Calculated properties

ZrTe₂ (P6₃mc), lattice parameters set to TiTe₂ values by rVV10 → density of states within about 0.2 eV of the Fermi energy 0.392 states/eV per atom
Nb₃V₂Cr (Cmmm), biaxially strained by +1.2% in the (001) plane by HSE06 → density of states within about 0.2 eV of the Fermi energy 0.863 states/eV per atom, energy difference ΔE with respect to the unstrained lattice 3.770 meV per atom, ⟨σ∥⟩ (tension positive) 3.074 GPa
LaNiO2 (P4/mmm), -1.6% biaxial strain in the (001) plane by HSEsol → density of states within about 0.2 eV of the Fermi energy 0.079 states/eV per atom, DOS spin polarization near EF 66.75 %, maximum spin magnetic moment on a single atom 0.952 Bohr magnetons
C11b Cr₂Al, biaxially strained by -0.8% in the (110) plane by HISS → density of states within about 0.2 eV of the Fermi energy 0.384 states/eV per atom, average vF 5.597 10⁵ m/s, energy difference ΔE with respect to the unstrained lattice 2.215 meV per atom, ⟨σ∥⟩ (tension positive) -3.733 GPa